DFT results

According to RPBE ΔSCF on r²SCAN+rVV10 geometries, a surface Mo atom (bonded to 10 Mo, and to C and Al of the adsorbate; 0.2 Å above the adsorbate-free surface's top heavy atom) beside the adsorbed product of the step AlMe3 → AlMe2* + Me* on clean Mo(110) surface (coverage 0.89 per nm²) (remark: its lab check passed, but had no case like this; the product may have lower forms) has a Mo 3d5/2 binding energy (referenced to the Fermi level, calibrated to one measured line) of 227.90 eV and a Mo 3d5/2 binding energy shift relative to the substrate peak of 0.01 eV.